[HISS] an O vacancy with added 2 F near the interface of amorphous Al2O3 on bixbyite In2O3(001), 7.3 Å into the bixbyite In2O3 from interface 1 (remark: one site in one model; shallow levels aren't counted): energetically favored defect charge across the full bandgap of bixbyite In2O3 = 0.00 e